Simulation summary

Q: What does HSE06 (relaxed in HSE06) give for O vacancy in low-density a-InGaZnO4 (density 4.75 g/cm³) (mean over sites) (remark: a learned potential made the glass; not checked against measurements)?
A: The lowest single-hop barrier, charge +2, vacancy moving is 0.68 eV.

Task: estimate the HSE06 result for interstitial H in amorphous In-Ga-Zn oxide (In:Ga:Zn = 1:4:1) (mean over 3 sites with 1 In + 2 Ga around the hydroxyl's O) (remark: a learned potential made the glass; not checked against measurements).
Answer: minimum one-hop energy barrier, proton to another O atom, q = +1 0.69 eV